DFT results

HSE06 ΔSCF on r2SCAN+rVV10 geometries predicts that an I atom (bonded to Si, and to Al of the surface) of intact adsorbed SiH2I2 on bare α-Al2O3(0001) (coverage 0.73 per nm²) (remark: not checked against measurements; at best metastable, as a reacted form is lower) has an I 3d5/2 core-level shift with respect to Si-bound I in gaseous SiH2I2 of -1.04 eV.